Within PBE, orthorhombic VOF<sub>3</sub> (vanadyl trifluoride) in Pnc2 (+1.5% biaxial strain in the (100) plane) is found to have a calculated band gap of 2.19 eV.

Within r2SCAN, gamma-HMnO<sub>2</sub> (at 4 GPa) (remark: doubtful) is found to have a calculated band gap of 1.09 eV.

rock-salt tin monotelluride in Fm-3m was studied in rev-vdW-DF2 (remark: doubtful: the gap is so narrow that the bands may be crossed or inverted), where its calculated band gap equals 0.02 eV. Measurements on SnTe (Fm-3m) find a band gap of 0.3 eV (rock-salt, 0 K, direct).

tetragonal Mn<sub>2</sub>As (dimanganese arsenide) in P4/nmm (+2.4% uniaxial strain along [110]) was studied in PBEsol, where its calculated band gap equals 0.00 eV.